compound & symmetry & theory & result \\
\hline
thiazyl fluoride trimer (N$_{3}$S$_{3}$F$_{3}$) & R$\bar{3}$, No. 148 & r2SCAN+rVV10 & closest N–S contact distance 1.60 Å; closest S–F contact distance 1.64 Å \\
Sr3Cu4Ge4 & Immm & DFT-r2SCAN & closest Cu–Ge contact distance 2.43 Å; closest Sr–Cu contact distance 3.22 Å \\
C15H17N3O & P-1 & r2SCAN+rVV10 & closest H–N contact distance 1.02 Å; closest C–H contact distance 1.08 Å; closest C–O contact distance 1.24 Å; closest C–N contact distance 1.36 Å; NN C–C separation 1.38 Å \\
Cr$_{5}$B$_{3}$ & I4/mcm, No. 140 & DFT-r2SCAN & NN B–B separation 1.81 Å; closest Cr–B contact distance 2.15 Å \\
Zr$_{2}$O & P$\bar{3}$1m, No. 162 & DFT-r2SCAN & closest Zr–O contact distance 2.27 Å \\
platinum (Pt) & I4/mmm, No. 139 & DFT-r2SCAN & NN Pt–Pt separation 2.62 Å \\
MgCr$_{2}$V$_{2}$S$_{8}$ & Imm2, No. 44 & DFT-r2SCAN & closest V–S contact distance 2.28 Å; closest Mg–S contact distance 2.38 Å; closest Cr–S contact distance 2.40 Å \\
Sc$_{10}$B$_{2}$Br$_{15}$ & P$\bar{1}$, No. 2 & DFT-r2SCAN & closest Sc–B contact distance 2.31 Å; closest Sc–Br contact distance 2.66 Å \\
Ba$_{8}$NSe$_{3}$S$_{3}$ & R$\bar{3}$m, No. 166 & r2SCAN+rVV10 & closest Ba–N contact distance 2.89 Å; closest Ba–S contact distance 3.18 Å; closest Ba–Se contact distance 3.25 Å \\
SrLa$_{2}$IrO$_{6}$ & P2$_{1}$/c, No. 14 & DFT-r2SCAN & closest Ir–O contact distance 2.00 Å; closest La–O contact distance 2.36 Å; closest Sr–O contact distance 2.38 Å \\
EuZrF$_{7}$ & P2$_{1}$, No. 4 & DFT-r2SCAN & closest Zr–F contact distance 2.01 Å; closest Eu–F contact distance 2.22 Å \\
Ce(SH)$_{2}$Cl & P2$_{1}$/m, No. 11 & DFT-r2SCAN & closest H–S contact distance 1.34 Å; closest Ce–Cl contact distance 2.97 Å \\
La3Ni3Al & Cmcm & DFT-r2SCAN & closest Ni–Al contact distance 2.45 Å; NN Ni–Ni separation 2.63 Å; closest La–Ni contact distance 2.88 Å \\
C21H24O8S2 & P1 & r2SCAN+rVV10 & closest C–H contact distance 1.08 Å; NN C–C separation 1.38 Å; closest C–O contact distance 1.42 Å; closest O–S contact distance 1.43 Å \\
Fe$_{2}$IrSi & F$\bar{4}$3m, No. 216 & DFT-r2SCAN & NN Fe–Fe separation 2.51 Å; closest Fe–Ir contact distance 2.51 Å; closest Fe–Si contact distance 2.51 Å \\
Mg$_{6}$Pt$_{5}$Au & Cmmm, No. 65 & DFT-r2SCAN & closest Mg–Pt contact distance 2.72 Å; closest Mg–Au contact distance 2.79 Å \\
BaInBi2 & P4/nmm & r2SCAN+rVV10 & closest In–Bi contact distance 3.08 Å; NN Bi–Bi separation 3.54 Å; closest Ba–Bi contact distance 3.59 Å \\
BaZrCl$_{6}$ & C2/c, No. 15 & r2SCAN+rVV10 & closest Zr–Cl contact distance 2.45 Å; closest Ba–Cl contact distance 3.14 Å \\
Ge$_{2}$PoO$_{6}$ & P$\bar{3}$1m, No. 162 & DFT-r2SCAN & closest Ge–O contact distance 1.89 Å; closest Po–O contact distance 2.27 Å \\
TlBi2CuS4 & Cmcm & r2SCAN+rVV10 & closest Cu–S contact distance 2.30 Å; closest Bi–S contact distance 2.79 Å; closest Tl–S contact distance 3.15 Å \\
SrFe$_{4}$O$_{8}$ & P$\bar{1}$, No. 2 & r2SCAN+U & closest Fe–O contact distance 1.83 Å; closest Sr–O contact distance 2.54 Å \\
CaGaAl & P63mc & DFT-r2SCAN & closest Ga–Al contact distance 2.68 Å; closest Ca–Ga contact distance 2.99 Å \\
Zr$_{6}$CuAg & I4/mmm, No. 139 & DFT-r2SCAN & closest Zr–Ag contact distance 2.94 Å; closest Zr–Cu contact distance 2.94 Å; NN Zr–Zr separation 3.17 Å \\
Sr$_{4}$SbSe$_{2}$ & Cmcm, No. 63 & r2SCAN+rVV10 & closest Sr–Se contact distance 3.03 Å; closest Sr–Sb contact distance 3.31 Å \\
Sc8MgZr2 & C2/m & DFT-r2SCAN & closest Sc–Zr contact distance 3.15 Å; NN Sc–Sc separation 3.19 Å; closest Sc–Mg contact distance 3.29 Å \\
Rh$_{4}$Pt$_{3}$Zn & C2/m, No. 12 & DFT-r2SCAN & closest Rh–Pt contact distance 2.68 Å; closest Rh–Zn contact distance 2.69 Å \\
Li2CeVO4 & I-4m2 & r2SCAN+U & closest V–O contact distance 2.10 Å; closest Li–O contact distance 2.21 Å; closest Ce–O contact distance 2.23 Å \\
Rb$_{5}$Np$_{2}$F$_{12}$ & C2/m, No. 12 & DFT-r2SCAN & closest Np–F contact distance 2.28 Å; closest Rb–F contact distance 2.71 Å \\
Mg$_{2}$Ni$_{3}$Ge$_{2}$ & Pmma, No. 51 & DFT-r2SCAN & closest Ni–Ge contact distance 2.33 Å; closest Mg–Ni contact distance 2.54 Å \\
MgZr5Ir6 & Immm & DFT-r2SCAN & closest Zr–Ir contact distance 2.77 Å; closest Mg–Ir contact distance 2.80 Å \\
K$_{3}$CeDy$_{3}$Se$_{8}$ & R$\bar{3}$m, No. 166 & r2SCAN+rVV10 & closest Ce–Se contact distance 2.86 Å; closest Dy–Se contact distance 2.86 Å; closest K–Se contact distance 3.28 Å \\
Ag2PbRhCl8 & P-1 & r2SCAN+rVV10 & closest Rh–Cl contact distance 2.35 Å; closest Ag–Cl contact distance 2.49 Å; closest Pb–Cl contact distance 2.76 Å \\